{"formula": "3C-SiC", "sg": "F-43m", "case": "interstitial F, charge +1, no free-carrier scattering, 1e20 defects/cm³", "xc": "HSE06 (partly with r2SCAN force constants) + T-matrix and Boltzmann transport", "remark": "the same calculation in r2SCAN missed its lab check on dopants that give free carriers; the defect's scattering is probably a little low; may not be converged in the phonon mesh; from a small supercell, whose images affect the defect strongly; rough, as an atom is too loosely held to be harmonic", "lattice thermal conductivity at 300 K (free paths limited by boundaries to 20 nm) [W/(m K)]": 33.9, "lattice thermal conductivity at 300 K (free paths limited by boundaries to 100 nm) [W/(m K)]": 84.7, "lattice thermal conductivity at 300 K (free paths limited by boundaries to 1000 nm) [W/(m K)]": 164}